Simulation summary

amorphous InGaZnO4, O atom (bonded to 1 Ga and 2 Zn; 2.93 Å from the defect) at an O vacancy (charge 0; the missing O was bonded to 2 Ga and 1 Zn; nearest metals In at 2.1 Å, Zn at 2.1 Å, Ga at 2.2 Å, Ga at 2.9 Å and In at 3.2 Å) by HSE06 on r2SCAN geometries (remark: such values missed their lab check; a learned potential made the glass) -> quadrupole coupling C_Q of ¹⁷O 5.65 MHz
W native oxide, modeled as a-WO3 with 4.1 OH/nm², reaction O-H* + HfCl4 → O-HfCl3* + HCl at a full inhibitor layer of acetic acid (bound by AcOH + OH* → C2H3O2* + H2O; 3.4 per nm²), 10 Pa gas pressure, 1.46 nm² cell by transition-state theory on r2SCAN+rVV10 (remark: not checked against measurements; from a constrained structure, not a true saddle; one patch of a glass that a learned potential made; with estimated vibrations) -> log10 of the net rate per site in s⁻¹, ignoring competing reactions (150 °C) -5.6, log10 of the net rate per site in s⁻¹, ignoring competing reactions (250 °C) -2.8, log10 of the net rate per site in s⁻¹, ignoring competing reactions (350 °C) -2.4
CH3CH2CHC surface species on NiSi(010) with Ni and Si in the outermost layer (axis lengths b < a < c) by RPBE//rev-vdW-DF2 (remark: the same calculation in rev-vdW-DF2 missed its lab check) -> formation energy (against CH4(g) and H2(g)) 3.99 eV
wurtzite GaN (space group P63mc), Al on Ga's site next to F on N's site, charge +2, atom: N with 1 Al at 1.85 Å and 3 Ga at 1.96 to 1.98 Å, 1.8 Å from the defect by r2SCAN ΔSCF (remark: such values missed their lab check) -> core-level N 1s binding-energy shift (relative to the perfect crystal) 0.73 eV, initial-state part of the N 1s shift (relative to the perfect crystal) 0.58 eV, final-state (screening) part of the N 1s shift (relative to the perfect crystal) 0.15 eV
gas-phase dissociation PH2(NEt2) → PH2 + NEt2 by CCSD(T)//ωB97X-D3(BJ) (remark: not checked against measurements) -> bond dissociation energy at 0 K 2.75 eV
oxygen vacancy near the a-HfO2/a-In2O3 interface, z = 1.0 Å into amorphous HfO2, with z = 0 at interface 1 by HISS (remark: one site in one model; one charge is only metastable; a lower structure may be missing; the same calculation in HSE06 missed its lab check) -> transition level above valence band of amorphous In2O3 (+2/+1) 3.68 eV, transition level above valence band of amorphous In2O3 (+2/0) 3.60 eV
SiO2 on strained Si0.75Ge0.25(001), lattice-matched in-plane to Si, Si dangling bond (backed by two Si and one Ge, a model of the Pb1 centre) near the interface, 1.0 Å into the Si0.75Ge0.25 from interface 1, total charge 0, reaction: Si• + H2 → Si-H + H by r2SCAN + harmonic transition-state theory (remark: one path at one site in one model; only H's modes are counted; no tunnelling; the same calculation in HSE06 missed its lab check) -> kinetic isotope effect on the forward rate, hydrogen over deuterium (at 125 °C) 4.3, kinetic isotope effect on the forward rate, hydrogen over deuterium (at 400 °C) 2.7, kinetic isotope effect on the reverse rate, hydrogen over deuterium (at 125 °C) 1.5, kinetic isotope effect on the reverse rate, hydrogen over deuterium (at 400 °C) 1.5
gas-phase reaction HfF4 + HCl → HfClF3 + HF by ωB97M-V//ωB97X-D3(BJ) (remark: this method missed its lab check on transition metals' reaction enthalpies) -> reaction enthalpy at 298 K 23.5 kJ/mol, Gibbs energy of reaction at 100 °C and 1 bar 20.1 kJ/mol, Gibbs energy of reaction at 200 °C and 1 bar 19.2 kJ/mol, Gibbs energy of reaction at 300 °C and 1 bar 18.4 kJ/mol, Gibbs energy of reaction at 400 °C and 1 bar 17.6 kJ/mol
TiZrPb2O6 (space group R3m, no. 160), Ga_Ti by DFT (r2SCAN) (remark: this charge state isn't settled) -> distance from the Ga atom to its nearest neighbour, O (charge +3) 1.90 Å, displacement of the Ga atom from the lattice site (charge +3) 0.29 Å, distance from the Ga atom to its nearest neighbour, O (charge -1) 1.96 Å, displacement of the Ga atom from the lattice site (charge -1) 0.05 Å
SiMe2Cl2 adsorbed on α-cristobalite SiO2(101) with 4.9 single silanols per nm², coverage 0.61 per nm², intact by rev-vdW-DF2//r2SCAN+rVV10 (remark: the same calculation in r2SCAN+rVV10 missed its lab check) -> adsorption energy (negative if bound) -0.48 eV
Hf0.25Zr0.75O2, polar orthorhombic Pca21 structure, O sublattice 6.25% vacant with no charge compensation, stress-free, one Zr24Hf8O60 SQS, monodomain, 1 = long axis, 3 = polarization direction with fluorite as the nonpolar reference by hybrid DFT (HSE06) (remark: not checked against measurements) -> piezoelectric constant d33 -3.8 pm/V, piezoelectric constant d31 -2.6 pm/V, piezoelectric constant d32 -2.2 pm/V, piezoelectric constant d15 -3.0 pm/V, piezoelectric constant d24 6.4 pm/V, piezoelectric constant d33,f of a clamped film (along c) -5.34 pm/V
N_O in amorphous In-Ga-Zn-O (In:Ga:Zn = 5:1:6), O site initially coordinated by four Zn (1.91, 1.93, 1.94, 1.98 Å), Fermi level at the CBM, chemical potentials from ½N2 and ½O2 by HISS (remark: a learned potential made the glass; not checked against measurements, and a related check on crystals missed; a single hole may be bound too weakly; one site in one model) -> formation energy (charge 0) 5.24 eV
sapphire (Al2O3), Bi substituting for Al, neutral point defects, number density 1·10²⁰ cm⁻³ by PBEsol (partly with r2SCAN force constants) + T-matrix and Boltzmann transport (remark: the same calculation in r2SCAN missed its lab check) -> mean phonon-defect scattering rate from the mass change alone (2 THz) 7.6 ns⁻¹, mean phonon-defect scattering rate from the mass change alone (3 THz) 190 ns⁻¹, mean phonon-defect scattering rate from the mass change alone (4 THz) 400 ns⁻¹, mean phonon-defect scattering rate from the mass change alone (6 THz) 69 ns⁻¹, mean phonon-defect scattering rate from the mass change alone (8 THz) 65 ns⁻¹, mean phonon-defect scattering rate from the mass change alone (12 THz) 39 ns⁻¹
CHCHC(O)CHCHC(ads) → CCHCHC(O)CHC(ads) + H(ads) on the Mo(110) surface by r2SCAN+rVV10//rev-vdW-DF2 (remark: the same calculation in rev-vdW-DF2 missed its lab check) -> activation barrier from the adsorbed reactant 0.76 eV
gaseous AlH2(iBu)⁻, doublet, anion of: dihydrido(isobutyl)aluminium by ωB97X-D3(BJ) -> Hirshfeld charge on the Al atom -0.09 e, Hirshfeld charge on each lone H on the central Al -0.24 e, Hirshfeld charge on the isobutyl ligand -0.42 e, Hirshfeld spin population on the Al atom 0.80, Hirshfeld spin population on each lone H on the central Al 0.04, Hirshfeld spin population on the isobutyl ligand 0.12
NbCl5(CO)⁻(g) → NbCl4(CO)(g) + Cl⁻(g) by ωB97M-V//ωB97X-D3(BJ) (remark: not checked against measurements) -> dissociation energy at 0 K 2.58 eV
a shorted capacitor of wurtzite AlN (0001) between Rh(111) electrodes, 8 cation planes thick, fcc Rh strained to fit the film, abrupt single-domain model by r2SCAN+rVV10 (remark: not checked against measurements) -> out-of-plane electric field in the film (negative if it opposes the polarization) -0.5 MV/cm
Si, Y_Si, charge state -1 by DFT (r2SCAN) (remark: such values missed their lab check; one k-point can split like atoms by about 0.3 eV; the frozen core may make Si's shifts 10 to 20% too large) -> initial-state Si 2p binding-energy shift from the perfect crystal (mean over 3 atoms 3.9 Å from the defect's centre, the higher in value of 2 sorts there) -0.09 eV, initial-state Si 2p binding-energy shift from the perfect crystal (one atom 4.5 Å from the defect's centre, the lower in value of 2 sorts there) -0.30 eV, initial-state Si 2p binding-energy shift from the perfect crystal (mean over 3 atoms 4.5 Å from the defect's centre, the higher in value of 2 sorts there) -0.15 eV, initial-state Si 2p binding-energy shift from the perfect crystal (mean over 3 atoms 6.0 Å from the defect's centre) -0.32 eV
LuIrGe (space group Pnma), r2SCAN structure, axes b < a < c by r2SCAN + SOC + Boltzmann transport with a constant mean free path (remark: the same calculation in r2SCAN missed its lab check; the mean Hall coefficient's sign depends on the scattering that is assumed) -> ordinary weak-field Hall coefficient at 295 K (negative if electron-like) (field along a) 8.57 ×10⁻¹⁰ m³/C, ordinary weak-field Hall coefficient at 295 K (negative if electron-like) (field along b) 2.95 ×10⁻¹⁰ m³/C, ordinary weak-field Hall coefficient at 295 K (negative if electron-like) (field along c) -15.2 ×10⁻¹⁰ m³/C, ordinary weak-field Hall coefficient at 295 K (negative if electron-like) (averaged over directions) -1.24 ×10⁻¹⁰ m³/C
the gas-phase ion-pair formation e⁻ + ReO3(OH) → ReO2(OH)⁺ + O⁻ + e⁻ by PBE0-D3(BJ)//ωB97X-D3(BJ) (remark: not checked against measurements) -> thermochemical threshold energy at 0 K 13.91 eV
CCHCHCCHC(C)O(ads) → CCHCHCCHCC(ads) + O(ads) on the Rh(211) surface by rev-vdW-DF2 (remark: not checked against measurements) -> reaction energy (each species adsorbed separately) -0.24 eV
Hf0.5Zr0.5O2 in the tetragonal P42/nmc structure with Mg replacing 6.25% of the cations, charge-balanced by vacancies on 3.12% of the O sites, epitaxially strained to the (001) plane of the polar phase at -2% biaxial strain, in its own lowest-energy orientation, single Hf15Zr15Mg2O62 SQS by DFT (r2SCAN) (remark: the same calculation in r2SCAN+rVV10 missed its lab check; the tetragonal cell is distorted, and is tetragonal only on average) -> mean static permittivity (at fixed strain) 33.2, static permittivity normal to the film (at fixed strain, with its fourfold axis along the film's normal) 20.2, lowest principal static permittivity (at fixed strain) 20.1, middle principal static permittivity (at fixed strain) 34.5, highest principal static permittivity (at fixed strain) 44.9
isolated system of one neutral titanium atom and one neutral selenium atom, lowest-lying state found, measured from the free-atom dissociation limit by scalar-relativistic Hartree-Fock (remark: not checked against measurements) -> interaction energy (1.2 Å apart) 51.22 eV, interaction energy (1.3 Å apart) 34.37 eV, interaction energy (1.4 Å apart) 23.20 eV, interaction energy (1.5 Å apart) 14.91 eV, interaction energy (1.6 Å apart) 9.109 eV, interaction energy (1.8 Å apart) 2.419 eV
bare W(110) versus amorphous SiO2 with 4.1 OH per nm², initial uptake of (cyclopentadienyl)trimethoxohafnium after the inhibitor aniline (100 Pa; a layer with a one-molecule gap in each cell wherever it stays), precursor at 10 Pa by transition-state theory on r2SCAN+rVV10 (no better than guessing on published processes) (remark: this method missed its lab check on sticking probabilities; first steps on ideal surfaces, not a film's selectivity; one patch of a glass that a learned potential made; the slab has a lower form; this approach missed its lab check on selectivity; uptake on W(110) may be too high) -> log10 of the uptake rate on W(110) over that on SiO2 (150 °C) 0.0, log10 of the uptake rate on W(110) over that on SiO2 (250 °C) 0.0, log10 of the uptake rate on W(110) over that on SiO2 (350 °C) 0.6